r2SCAN+rVV10 gives a full inhibitor layer of (dimethylamino)trimethylsilane (bound by SiMe3(NMe2) → SiC5H14N* + ½ H2) on clean (0001) facet of Co (1.47 nm² supercell, coverage of 2.0 molecules/nm²) a mean length of the C-Co bonds to the surface of 2.20 Å, a mean length of the N-Co bonds to the surface of 2.10 Å, a mean Bader charge of a molecule's largest adsorbed fragment of -0.38 e and a change in the cell's dipole moment from the uninhibited surface (positive if its positive end points outward) of 1.78 e Å.